1. ordered Sn0.25Si0.25Ge0.5 (No. 166), under biaxial strain of +1.5% in the (0001) plane: PBE a-axis length 4.211 Å, lattice parameter c 41.31 Å, ρ 4.588 g/cm3, mean distance to the closest neighbouring atom 2.529 Å, shortest center-to-vertex distance in the Ge coordination polyhedron 2.444 Å, longest center-to-vertex distance in the Ge coordination polyhedron 2.675 Å